Calculations on a Ta-on-Mo substitution (site 4 of 4) in Mo<sub>2</sub>S<sub>3</sub>Se (#8) (with 12.5% tantalum) with PBE+D3(BJ) yield an a-axis lattice constant of 24.87 Å, a lattice parameter b of 3.208 Å, a unit cell dimension c of 5.550 Å, an average nearest-neighbor distance at the 6-coordinate dopant site of 2.469 Å and a per-atom volume change ΔV/V<sub>0</sub> of 0.579 %.
With DFT (PBEsol), we obtain for ScSiGeNbTe<sub>8</sub> (#8) an atomic volume of 27.3 A^3/atom.